First-principles data

crystal & space group & case & method & remark & CBM effective mass [m_0] & measured \\
\hline
cesium silver iridium chloride (Cs2AgIrCl6) & No. 225 & - & r²SCAN & - & 0.41 & - \\
lithium calcium silver chloride (LiCa2AgCl6) & No. 146 & -1% (0001) biaxial strain & AM05 & - & 0.53 & - \\
CdSbO2F & P21/m & -1% uniaxial strain along [010] & r2SCAN+D3(BJ) & - & 1.09 & - \\
HP1-silicon disulfide & - & +3.6% [010]/[100] shear strain & r2SCAN+rVV10 & - & 0.65 & - \\
calcium magnesium oxide (Ca2MgO3) & No. 164 & - & mBEEF & - & 0.74 & - \\
Ag6SbPTe6 & R3m & - & PBEsol+D3(BJ) & - & 0.47 & - \\
K2Ge2F4ICl & Pm & - & SCAN & doubtful & 0.91 & - \\
K4WO5 & I4 & - & r²SCAN & - & 0.79 & - \\
lithium calcium magnesium chloride (Li2CaMgCl6) & No. 146 & - & HSE06 & - & 0.41 & - \\
SiGe3N4O2 & P1 & +3% biaxial strain in the (001) plane & r2SCAN+rVV10 & - & 0.35 & - \\
LuGaF6 & R-3 & - & HSE06 & - & 0.55 & - \\
Nb2O5 (niobium(V) oxide) & No. 2 & P = 8 GPa & AK13 & doubtful & 1.13 & Nb2O5 (α): electron mass 4 m_e (oxygen-deficient, n-type, Seebeck effect) \\
C6H3Cl2NO2 & P21/m & - & r2SCAN+D3(BJ) & - & 2.46 & - \\
Li6AsBi & No. 187 & - & BEEF-vdW & - & 0.29 & - \\
indium gallium aluminum arsenide (InGa4AlAs6) & No. 25 & - & r2SCAN+D3(BJ) & - & 0.06 & - \\
Al3In3P4As2 & No. 156 & +2% (0001) biaxial strain & HSE06 & - & 0.12 & - \\
KAgZnO2 & C2/m & - & r²SCAN & - & 0.32 & - \\
C4H4N8O2 & No. 14 & under uniaxial strain of +1.2% in the [001] direction & HSE06+D3 & - & 5.59 & - \\
ordered Sc0.25Ga0.5Al0.25N & No. 6 & +2.25% [100]/[010] shear strain & LDA & - & 0.28 & - \\
TiWO5 & C2/c & - & LDA & - & 0.64 & - \\
C4Cl6 & No. 12 & P = 3 GPa & vdW-DF3-opt1 & doubtful & 1.07 & - \\
C8H32N4O16P4 & No. 82 & P = 1 GPa & PBEsol+D3 & - & 1.10 & - \\
cesium yttrium mercury selenide (CsYHgSe3) & No. 63 & uniaxially strained by +1.5% along [010], zero transverse strain & r²SCAN & - & 0.27 & - \\
aluminum copper silver oxide (Al2CuAgO4) & No. 187 & - & PBEsol & - & 0.70 & - \\
C10H6O6 & C2/c & at 6 GPa & LDA & - & 2.03 & - \\
C20H10N4O2 & P-1 & at 2 GPa & r2SCAN+rVV10 & - & 1.47 & - \\
TlSbF4 & C2 & - & LDA & - & 0.82 & - \\
2H-MoTe2 & P63/mmc & - & r2SCAN+rVV10 & - & 0.51 & - \\
Bi2WO6 & C2/m & - & r²SCAN & - & 2.67 & - \\
La4SeS3O4 & No. 8 & P = 4 GPa & r²SCAN & - & 0.55 & - \\
Mg2AsBiO6 & No. 146 & cell parameters taken from Mg2ScBiO6 & r²SCAN & - & 0.75 & - \\
Cd3MnMg4S4Te4 & No. 8 & under uniaxial strain of +4.5% in the [010] direction & PBEsol & - & 0.18 & - \\